DFT results

formula	symmetry	method	WF [eV]
(102) MoPd surface	Pmma	r²SCAN	4.64